monoclinic hafnium oxide by PBEsol -> orientationally averaged effective hole mass (harmonic average) 2.422 m_0